{"compound": "1,2,4-triazole adsorbed on α-cristobalite SiO2(101) with 2.4 OSiMe3 and 2.4 OH per nm²", "system": "adsorbed as the whole molecule, 0.61 per square nanometre", "method": "ωB97M-V//r2SCAN+rVV10", "remark": "not checked against measurements; distant slab atoms move, so it may depend on the cell's size; one of several forms of this termination", "Ead (negative values indicate attraction to the surface) [eV]": -0.92}
{"compound": "triclinic ordered GeSe0.75S0.25", "space_group": "#2", "system": "substitutional As impurity at the S site, atomically ordered alloy", "method": "HSE", "remark": "not checked against measurements", "maximum stable charge state [e]": 0.00, "lowest stable charge state [e]": -1}
{"compound": "the reaction Cu(iPr-amd)* → Cu(CH3CH(CH2)NC(CH3)NCH(CH3)CH3)* + H* on Al-terminated θ-CuAl2(001) precovered with 3.8 CH3 per nm²", "system": "1.83 nm² cell, iPr-amd: N,N'-diisopropylacetamidinate", "method": "RPBE//rev-vdW-DF2", "remark": "the surface itself rearranges; the layer rearranges into a lower form than its reference; the search may have missed a lower arrangement of the layer", "forward barrier Ea,fwd, referenced to the adsorbed reactant [eV]": 1.77}
{"compound": "Heusler Cu2ZrAl", "space_group": "Fm-3m", "system": "averaged over orientations, single crystal with fully diffuse surfaces", "method": "PBEsol + a Boltzmann size-effect model", "remark": "not checked against measurements; its bulk resistivity comes from a calculation that missed its lab check", "ρ_film (5 nm, 295 K) [micro-ohm cm]": 29.2, "ρ_film (10 nm, 295 K) [micro-ohm cm]": 23.2, "ρ_film (20 nm, 295 K) [micro-ohm cm]": 20.1, "ρ_film (50 nm, 295 K) [micro-ohm cm]": 18.4}
{"compound": "a-InGaZnO4 (low density, 5.53 g/cc)", "system": "O atom (bonded to 1 In and 2 Ga; 3.07 Å from the defect) (the lower in shift of 2 such) at an O vacancy (charge 0; the missing O was bonded to 1 Ga and 2 Zn; nearest metals Ga at 1.4 Å, Zn at 1.8 Å, Ga at 2.9 Å, Zn at 3.1 Å and Ga at 3.8 Å)", "method": "r²SCAN", "remark": "not checked against measurements; a learned potential made the glass; with the core hole its sign may differ", "O 1s binding energy shift without final-state effects, relative to the O average in the defect-free film [eV]": 0.03, "defect-induced initial-state shift in the O 1s binding energy of the same atom [eV]": 0.12}
{"compound": "hydroxylated (-111) surface of monoclinic ZrO2, with 4.5 bridging OH groups per nm²", "system": "MoO2Cl2 adsorbed on a full inhibitor layer of bis(dimethylamino)dimethylsilane (bound by SiMe2(NMe2)2 + H* → SiC4H12N* + C2H7N; 2.3 per nm²), less one molecule per cell,, at a gas pressure of 10 Pa, in a 1.33 nm² simulation cell", "method": "transition-state theory on rev-vdW-DF2//r2SCAN+rVV10", "remark": "not checked against measurements; with estimated vibrations", "lg θeq for molecular adsorption at 400 °C, with no reactions considered": 0.0}
{"compound": "gaseous SH(NEt2)", "system": "name: (diethylamido)hydridosulfur", "method": "PBE0-D3(BJ)//ωB97X-D3(BJ)", "remark": "not checked against measurements", "vertical ionisation energy (VIE) [eV]": 8.74, "adiabatic IE [eV]": 7.40, "adiabatic electron affinity (AEA) with the anion as a loose complex of fragments [eV]": 0.27, "vertical photodetachment energy of the anion (loosely associated fragments) [eV]": 2.57}
{"compound": "non-crystalline Ga-Zn oxide of metal composition Ga:Zn = 5:1", "system": "H atom (neighbours Ga at 1.62 Å (which has 3 O), Zn at 1.79 Å (3 O); nearest O at 2.58 and 2.61 Å) at an O vacancy holding one H (charge 0; as H on metal; the missing O was bonded to 2 Ga and 1 Zn; nearest metals Ga at 1.8 Å, Ga at 2.0 Å, Zn at 2.4 Å, Ga at 3.1 Å and Ga at 3.1 Å)", "method": "HSE06 on r2SCAN geometries", "remark": "not checked against measurements; a learned potential made the glass; this form is never the stable one in HSE06", "¹H isotropic hyperfine coupling constant [MHz]": 5.1, "smallest-magnitude eigenvalue of the ¹H hyperfine matrix [MHz]": 2.8, "middle eigenvalue of the ¹H hyperfine matrix (ordered by magnitude) [MHz]": 3.5, "principal hyperfine parameter Aii of ¹H (largest in magnitude) [MHz]": 9.1}
{"compound": "Hg–Pb pair (neutral atoms, isolated)", "system": "head-on impact, CM-frame energies, lowest electronic state obtained", "method": "scalar-relativistic r2SCAN", "remark": "not checked against measurements", "r_min at 300 eV [Å]": 1.074, "r_min at 1000 eV [Å]": 0.814, "r_min at 3000 eV [Å]": 0.608}
{"compound": "pseudomorphic In0.5Al0.5As layer on an In0.5Ga0.5As(001) substrate", "system": "In atom (bonded to 4 As at 2.62 Å; 2.2 Å into the In0.5Ga0.5As from the interface) in a stack", "method": "r2SCAN ΔSCF on HSE06 geometries", "remark": "atoms' shifts narrowly missed their lab check; one small model of the interface; the alloy is an ordered stand-in", "In 3d chemical shift from the average binding energy in the bulk-like region of the In0.5Ga0.5As [eV]": 0.03}
{"compound": "clean W(110)", "system": "C atom (in C2H5; bonded to 3 H and C, and to W of the surface) of reacted EtI (split into C2H5 (on W) and I (on W)), adsorption density 0.88 nm⁻²", "method": "RPBE ΔSCF on r2SCAN+rVV10 geometries", "remark": "not checked against measurements; other products may be lower", "core-level C 1s binding-energy shift (relative to C bonded to 3 H and C in gaseous EtI, after adding the adsorbate-free surface's work function) [eV]": -1.14}
{"compound": "zinc blende GaN with Y on 25% of the cation sites", "system": "stress-free, one quasi-random Ga36Y12N48 cell", "method": "HSE06 on r2SCAN+rVV10 geometries", "remark": "not checked against measurements", "valence band offset relative to the wurtzite phase (anion-aligned) [eV]": -0.05, "conduction band edge position relative to the wurtzite conduction band edge, aligned at the anions [eV]": -0.15}
{"compound": "clean Rh(111)", "system": "C atom (bonded to 2 O and C) of intact adsorbed acetic acid, adsorption density 1.01 nm⁻²", "method": "RPBE ΔSCF on r2SCAN+rVV10 geometries", "C 1s binding energy (referenced to the Fermi level, calibrated to one measured line) [eV]": 287.45}
{"compound": "amorphous oxide with a metal composition of In:Ga:Zn = 3:1:2", "system": "O atom (bonded to 3 In at 2.07 to 2.15 Å), quenched, defect-free, sample ID 5", "method": "r²SCAN", "remark": "such values missed their lab check; a learned potential made the glass", "oxygen-17 quadrupolar coupling C_Q [MHz]": 5.03, "EFG asymmetry parameter η": 0.55}
{"compound": "interstitial Sc in amorphous SiO2", "system": "average of the lowest-energy sites of the cells", "method": "DD-PBE0 on r2SCAN geometries", "remark": "not checked against measurements; a learned potential made the glass", "charge-state transition level (3+/2+) referenced to the VBM [eV]": 4.20, "charge-state transition level (2+/+) referenced to the VBM [eV]": 5.22, "charge-state transition level (+/0) referenced to the VBM [eV]": 7.36}
{"compound": "methylated silica glass (SiCOH) with three Si atoms per methyl group (simulation cell Si30C10O55H30)", "system": "one NH3 molecule, guest in the most stable position of one cell, its centre 2.8 Å from the nearest atom of the empty glass, nearest guest–host pair H–O at 2.44 Å", "method": "r2SCAN on r2SCAN+rVV10 geometries", "remark": "not checked against measurements; the glass is a bond-switching model", "incorporation energy relative to the isolated gas species (negative if bound) [eV]": -0.25}
{"compound": "the gas-phase reaction SiH3(NSi2H6) → SiH2(NSi2H6) + H", "system": "NSi2H6: disilylamido", "method": "a collision-limit estimate on r2SCAN-D4//PBE0-D3(BJ)", "remark": "not checked against measurements", "upper limit of log10 k∞ (k∞ in s⁻¹) at 200 °C": -22.5, "upper limit of log10 k∞ (k∞ in s⁻¹) at 300 °C": -15.5, "upper limit of log10 k∞ (k∞ in s⁻¹) at 400 °C": -10.6}
{"compound": "a (110) superlattice of rutile TiO2 and ZrO2", "system": "3 and 1 cation planes in turn, stress-free, space group Pm, the ideal rutile cell's axes a ≤ b", "method": "PBEsol on r2SCAN+rVV10 geometries", "remark": "not checked against measurements; the rutile cell can't hold a distortion that may lower it; functionals give different space groups", "avg. O Born effective charge (BEC, aa component) [e]": -2.80, "avg. O Born effective charge (BEC, bb component) [e]": -2.80, "⟨Z*cc⟩ of O [e]": -3.46}
{"compound": "cubic Mg1 O1", "space_group": "#225", "system": "substitutional Cd impurity at the Mg site, charge state q = 0", "method": "PBEsol (partly with r2SCAN force constants) + T-matrix", "remark": "not checked against measurements", "frequency of resonant phonon scattering [THz]": 4.1}
{"compound": "a-Ta2O5 with a surface OH coverage of 4.7 per nm²", "system": "reaction O-H* + MoO2Cl2 → O-MoO2Cl* + HCl at a full inhibitor layer of (dimethylamino)trimethylsilane (bound by SiMe3(NMe2) + H* → SiC3H9* + C2H7N; 3.9 per nm²), 1.27 nm² surface unit cell", "method": "HSE06-D3(BJ)//r2SCAN+rVV10", "remark": "not checked against measurements; from a constrained structure, not a true saddle; one patch of a glass that a learned potential made; the constraint may raise the top; the slab has a lower form; the true top may be higher", "apparent activation energy relative to the separated reactants [eV]": 2.07, "activation energy Ea referenced to the adsorbed state [eV]": 2.61, "shift of the transition-state energy by the inhibitor, inhibited less uninhibited surface, each at its best site [eV]": 3.45}
{"compound": "wurtzite Al0.67Sc0.33N:Si with 6.25% cation-site substitution and 2.08% of cation sites vacant for charge compensation", "system": "zero stress, single Al28Sc16Si3N48 SQS, homogeneous polarization switching via the nonpolar h-BN-like phase", "method": "r2SCAN+rVV10", "remark": "not checked against measurements", "ferroelectric switching energy barrier [meV per formula unit]": 112.9, "ΔE between final and initial polarization states, E_final − E_initial, with dopants kept on their original sites [meV per formula unit]": -3.2, "spontaneous polarisation along c, taken as half the switched charge [μC cm⁻²]": 112.0}
{"compound": "the gas-phase reaction Al(Me-amd)Cl2 → Al(Me-amd)Cl + Cl", "system": "Me-amd: N,N'-dimethylacetamidinate", "method": "a collision-limit estimate on CCSD(T)//PBE0-D3(BJ) with Lindemann falloff", "remark": "not checked against measurements", "log10 of the upper-bound rate coefficient in s⁻¹ (300 °C, 100 Pa N2 buffer gas)": -29.6}
{"compound": "Si22C22O33H66 model of organosilicate glass (SiCOH) with a methyl-to-silicon ratio of 1", "system": "one NH3 molecule, at the limiting aperture of a single model cell, centered 1.5 Å from the closest atom of the undeformed glass, with a nearest contact of 2.00 Å from diffusant H to network H", "method": "transition-state theory on r2SCAN+rVV10", "remark": "not checked against measurements; the glass is a bond-switching model; one of the path's saddles is unconfirmed, so the barrier may be too low; uncertain by an order of magnitude or more; a real film may be far more permeable", "log10(P in mol/m/s/Pa) for the given cell, dilute-gas regime, 25 °C": -19.9, "log10(P in mol/m/s/Pa) for the given cell, dilute-gas regime, 200 °C": -18.0, "log10(P in mol/m/s/Pa) for the given cell, dilute-gas regime, 400 °C": -16.9}
{"compound": "a-SiO2 with one OH per six Si and one extra Cu atom", "system": "charge state +2, EF at midgap, averaged over the lowest-energy site of each cell", "method": "r2SCAN+rVV10 on r2SCAN geometries", "remark": "not checked against measurements; the glass is a bond-switching model", "E_sol (ref. bulk Cu) [eV]": 4.11, "solution energy relative to a free Cu atom [eV]": -0.03}